| Compound | Symmetry | Theory | Result |
|---|---|---|---|
| CaF2-type NiSi2 | - | GFN1-xTB (tight binding) | lowest optical phonon frequency at Γ (imaginary shown as negative) 175.4 cm-1 |
| Ba2ZrSnO6 | P4/mmm | MACE-MPA-0 (machine-learned potential) | c44 77.30 GPa; polycrystalline Poisson's ratio ν (Hill average) 0.255; polycrystalline longitudinal sound velocity 6.251 km s⁻¹; polycrystalline shear wave velocity 3.583 km s⁻¹; Debye temperature from elastic wave velocities 480.0 K |